C2F3N [P21/c], at 1.5 GPa
functional: B3LYP+SOC
computed smallest direct gap: 8.861 eV

ZnLaPTe [R3̄m, no. 166]
functional: MACE-MPA-0 (machine-learned potential)
remark: doubtful: it includes the strain energy of another functional's geometry
E_form: -0.91 eV/atom

NiPd₂WGe₂ [P4̄m2, no. 115]
functional: PET-OMat-S (machine-learned potential)
atomic volume: 15.2 Å^3/atom

La3YBiSb3 [Amm2]
functional: hybrid DFT (HSE06)
remark: doubtful: it includes the strain energy of another functional's geometry
E_form: -1.43 eV/atom

AlAg₂Ti [P4/mmm, no. 123]
functional: MACE-MPA-0 (machine-learned potential)
elastic stiffness constant C44: 71.85 GPa
Hill-averaged Poisson ratio: 0.365
longitudinal wave velocity of the polycrystalline aggregate: 4.506 km s⁻¹
transverse elastic wave velocity in the polycrystal: 2.077 km s⁻¹
θD from elastic constants: 272.2 K

Au₃Mo [Pmmn, no. 59]
functional: DFT (r2SCAN)
remark: doubtful: it includes the strain energy of another functional's geometry
E_form: 0.35 eV/atom

AuIrBa₂ [R3m, no. 160], +2.4% equibiaxial strain in (0001)
functional: DFT (r2SCAN)
unit-cell parameter a: 4.707 Å
unit cell dimension c: 25.15 Å
mass density: 6.854 g/cm^3
mean nearest-neighbor separation: 3.037 Å
distance from gold to the closest atom in its first coordination shell: 2.717 Å
longest Au–neighbour distance in the first coordination sphere: 2.717 Å

Cr₄BC [I422, no. 97]
functional: DFT (r2SCAN)
atomic volume: 9.0 Å^3/atom